According to r2SCAN+rVV10, Sn4SeS3 (P-1) has an E − E(Cm order, 50% unlike pairs) of -0.636 meV atom⁻¹.
At the mBEEF level, Li3AsSSe3 (Cm) (remark: doubtful: it includes the strain energy of another functional's geometry) shows an E − E(Cm order, 50% unlike pairs) of 0.354 meV atom⁻¹.